rock-salt InAs [Fm-3m], Zr substituting for In, 1 in 16 by DFT-r2SCAN (remark: doubtful) → energy of substitution -1.89 eV